DFT results

| Compound | Space group | Functional | Formation energy referenced to the I-42m phases of Li2TlAsS4 and Li2TlAsSe4 [meV atom⁻¹] |
|---|---|---|---|
| Li2TlAsSe2S2 | Fmm2 | AM05 | 2.806 |